Formula  Method  Remark  Energy relative to the P213 phase [meV/atom]
B2 iron monosilicide  DFT-PBE  doubtful: it includes the strain energy of another functional's geometry  25.34